DFT results

crystal & symmetry & method & remark & net magnetic moment μ [Bohr magnetons per atom] \\
\hline
PdPtAgH & P3m1, #156 & r2SCAN+rVV10 & - & 0.0 \\
Ba$_3$VPt$_4$ & I-43m, #217 & r2SCAN & the magnetic order is undecided & 0.0 \\